Calculated properties

DFT (PBEsol) run on AlN [P6₃mc, no. 186], ordered Ga-for-Al substitution (1 per 2 Al sites), wurtzite structure, neutral AlGaN2 cell of symmetry P3m1, Ga fills whole (0001) planes, in shear on (10-10) along [-12-10], other stresses relaxed (remark: not checked against measurements; earlier instabilities weren't tested) finished: ideal shear strength (ISS) taken as the first peak in true stress = 18.3 GPa, γ_eng at τ_peak = 24.5 %, relative change in ideal shear strength τ_max vs. the pure host = 8.9 %